Computed values

Task: estimate the PBEsol on HSE06 geometries result for Os_Si in 4H-silicon carbide [P63mc] (4H polytype, charge +2, spin 1, on the quasi-cubic site of Si, about C3v symmetry, nucleus: Si with 4 C at 1.87 to 1.94 Å, 3.16 Å from the atom with the most spin, mean of 9 alike).
Answer: ∫(ρ↑ − ρ↓) dV over the atom's Voronoi cell 0.027 electrons

Task: estimate the PBEsol on HSE06 geometries result for a Nb_Hf-Si_Hf pair in monoclinic hafnia [P21/c] (charge 0, spin 1/2, about C1 symmetry, nucleus: Si with 4 O at 1.64 to 1.72 Å, part of the defect, 3.81 Å from the atom with the most spin).
Answer: ∫(ρ↑ − ρ↓) dV over the atom's Voronoi cell 0.003 electrons